Computed values

NiO/MgO/Ag(100) under 0.5% compressive strain by VASP (PBE+U) -> work function (WF) 3.68 eV, ordering energy 48.1 meV, work of separation W_sep 0.348 J/m2